r²SCAN+rVV10 gives a-GeSiPTe (atomic ratio Ge:Si:P:Te = 25:27:11:37) (remark: a learned potential made the glass) a density of 4.472 g/cm³, a Young's modulus of 35.0 GPa, a mean coordination of 3.15, a mean bond length of 2.512 Å and a formation energy of 0.0717 eV/atom.
r²SCAN gives amorphous Hf73Zr27 oxynitride with 9% N (remark: a learned potential made the glass) a static dielectric constant of 21.1.
r²SCAN with HSE06's shift predicts that a-La₂₃.₉Si₁₀.₄Zr₃O₆₂.₇ (remark: a learned potential made the glass) has a calculated Tauc gap of 5.56 eV and a refractive index at 633 nm of 1.953.
r²SCAN+rVV10 predicts that a-SiN:H (58 at.% Si, 33 at.% N and 9 at.% H, density 2.258 g/cm³) (remark: a learned potential made the glass) has a Young's modulus of 119 GPa, a mean coordination of 3.58, a mean bond length of 2.004 Å, a formation energy of -0.439 eV/atom and a pressure of -4.2 GPa.